First-principles data

crystal; system; theory; remark; result
wurtzite GaN with Zn on 12.5% of the cation sites and Ge on 12.5% of the cation sites; stress-free, one quasi-random Ga36Zn6Ge6N48 cell; r2SCAN; not checked against measurements; v_L along c at constant D 7.93 km s⁻¹
amorphous In-Zn oxide (In:Zn = 5:1); "O atom (bonded to 4 In; 3.56 Å from the defect) at interstitial H (charge +1; as a hydroxyl; nearest metals Zn at 2.5 Å, In at 2.6 Å, In at 2.7 Å, In at 2.9 Å and In at 3.1 Å)"; r2SCAN; "such values missed their lab check; a learned potential made the glass"; "¹⁷O QCC (C_Q) 1.95 MHz; electric field gradient asymmetry parameter 0.86"